Simulation summary

With r2SCAN+rVV10, we obtain for Fm-3m Ir(110) on Pmc21 InGaN2(100) [wurtzite (11-20)] (remark: this method failed a lab check: work of separation) a work of separation of 2.92 J/m^2.
Calculations on RuSe2 (100)/rhombohedral CuAlO2 (01-12) with r2SCAN+rVV10 yield a work of separation of 0.86 J/m^2, a closest atomic contact across the interface of 2.58 Å and a dipole potential step across the interface of -0.10 eV.
With r2SCAN+rVV10, we obtain for Ac2O3 (0001)/CaMg2Sb2 (0001) a work of separation of 1.00 J/m^2, a closest atomic contact across the interface of 2.01 Å and a dipole potential step across the interface of -0.91 eV.
Calculations on F-43m BN(110) on I4/mmm PbF4(001) with r2SCAN+rVV10 yield a work of separation of 1.18 J/m^2, a closest atomic contact across the interface of 1.39 Å and a dipole potential step across the interface of -1.89 eV.
With r2SCAN+rVV10, we obtain for CuZn(110) on Nb2O5(111) (B-type pentoxide structure) (remark: this method failed a lab check: a work of adhesion's change between two substrates) a work of separation of 0.60 J/m^2, a work of adhesion (lesser of the work of separation and twice the metal surface energy) of 0.60 J/m^2 and a contact angle of 129 °.
Calculations on C2/m CuAl(10-1) on Cmc21 Cs2S3(110) with r2SCAN+rVV10 (remark: this method failed a lab check: work of separation) yield a work of separation of 0.85 J/m^2.
With r2SCAN+rVV10, we obtain for Cmcm BaZnOS(010) on Pnma Sr2Si(010) a work of separation of 0.64 J/m^2, a closest atomic contact across the interface of 2.94 Å and a dipole potential step across the interface of 0.44 eV.
With r2SCAN+rVV10, we obtain for Ni (111) bonded to MnP-structured PtSi (011) (remark: this method failed its lab check) a work of separation of 3.50 J/m^2, a work of adhesion (lesser of the work of separation and twice the metal surface energy) of 3.50 J/m^2 and a contact angle of 65 °.
With r2SCAN+rVV10, we obtain for Re (0001) bonded to Ti-terminated tetragonal perovskite-structured PbTiO3 (100) (remark: this method failed a lab check: a work of adhesion's change between two substrates) a work of separation of 1.92 J/m^2, a work of adhesion (lesser of the work of separation and twice the metal surface energy) of 1.92 J/m^2 and a contact angle of 114 °.
With r2SCAN+rVV10, we obtain for CuPd (110) bonded to Nb-terminated 211 MAX-structured Nb2AlC (0001) (remark: this method failed its lab check) a work of separation of 4.69 J/m^2, a work of adhesion (lesser of the work of separation and twice the metal surface energy) of 3.90 J/m^2 and a contact angle of 0 °.
With r2SCAN+rVV10, we obtain for Ti(0001) on ZrC(001) (rock salt structure) (remark: this method failed its lab check) a work of separation of 3.47 J/m^2, a work of adhesion (lesser of the work of separation and twice the metal surface energy) of 3.47 J/m^2 and a contact angle of 64 °.
With r2SCAN+rVV10, we obtain for InSe (0001) [P6_3/mmc]/SiS2 (100) a work of separation of 0.13 J/m^2, a closest atomic contact across the interface of 3.65 Å and a dipole potential step across the interface of 0.08 eV.
Calculations on Fe2O3 (0001)/AlSb (111)B with r2SCAN+rVV10 yield a work of separation of 1.96 J/m^2, a closest atomic contact across the interface of 1.76 Å and a dipole potential step across the interface of -0.62 eV.
With r2SCAN+rVV10, we obtain for BeO (10-10)/Ag2O3 (110) a work of separation of 0.87 J/m^2, a closest atomic contact across the interface of 1.65 Å and a dipole potential step across the interface of -0.52 eV.
With r2SCAN+rVV10, we obtain for P-3m1 Hf2N2S(0001) on Fm-3m MgO(100) a work of separation of 0.96 J/m^2, a closest atomic contact across the interface of 2.10 Å and a dipole potential step across the interface of 1.51 eV.
Calculations on rhombohedral MoS2 (0001)/RbPrSe2 (0001) with r2SCAN+rVV10 yield a work of separation of 0.31 J/m^2, a closest atomic contact across the interface of 3.39 Å and a dipole potential step across the interface of 2.99 eV.
Calculations on CoSi (110)/tetragonal HfO2 (100) with r2SCAN+rVV10 (remark: this method failed a lab check: work of separation) yield a work of separation of 1.41 J/m^2.
With r2SCAN+rVV10, we obtain for Pm-3m HfRu(111) on Pm-3m LaB6(111) a work of separation of 3.02 J/m^2, a closest atomic contact across the interface of 2.11 Å and a contact potential difference (CPD) of 0.27 eV.
Calculations on I41/amd HfSiO4(101) on P42/nmc ZrO2(100) with r2SCAN+rVV10 yield a work of separation of 2.35 J/m^2, a closest atomic contact across the interface of 2.03 Å and a dipole potential step across the interface of 0.41 eV.
Calculations on P212121 BaGeO3(001) on Fd-3m Si(110) with r2SCAN+rVV10 yield a work of separation of 1.08 J/m^2, a closest atomic contact across the interface of 1.76 Å and a dipole potential step across the interface of -3.18 eV.
With r2SCAN+rVV10, we obtain for Pnma PtSi(101) on P63mc MgTe(11-20) (remark: this method failed a lab check: work of separation) a work of separation of 1.34 J/m^2.
Calculations on Cmcm KCuO2(010) on Pnma GeS(100) with r2SCAN+rVV10 yield a work of separation of 0.28 J/m^2, a closest atomic contact across the interface of 3.18 Å and a dipole potential step across the interface of -1.02 eV.
With r2SCAN+rVV10, we obtain for AlGaAs2 (001) [zincblende (100)]/NaN3 (01-12) a work of separation of 0.37 J/m^2, a closest atomic contact across the interface of 2.19 Å and a dipole potential step across the interface of 1.55 eV.
With r2SCAN+rVV10, we obtain for I4/mmm Bi2O2Se(112) on Cmcm InVO4(010) a work of separation of 1.05 J/m^2, a closest atomic contact across the interface of 2.21 Å and a dipole potential step across the interface of -2.08 eV.